Q: What does MS-PBEl give for FeCoB (Ima2, No. 46) (remark: doubtful: it includes the strain energy of another functional's geometry)?
A: The energy of mixing ΔE<sub>mix</sub> (reference states: Fe<sub>2</sub>B and Co<sub>2</sub>B, both in space group I4/mcm) is -14.64 meV atom⁻¹.